DFT results

FrRb2TaO4 (space group I-42m), -1% biaxial strain in the (001) plane | PET-MAD-S 1.6 (machine-learned potential) | atomic volume 24 Å^3/atom
FeCo$_3$Al$_2$ (space group #123) | DFT (PBEsol) | atomic volume 11 Å^3/atom